When the (010) surface of CoNiSi2 [Pmc21] (11.5 Å film) is calculated with GGA-PBEsol, the density of states N(E) averaged over approximately E$_{F}$ ± 0.2 eV is 0.489 states/eV per atom.
We ran r2SCAN meta-GGA on AuGaPAs [R3m, #160] and found that its density of states N(E) averaged over approximately E$_{F}$ ± 0.2 eV is 0.385 states/eV per atom and its average Fermi velocity is 6.357 10⁵ m/s.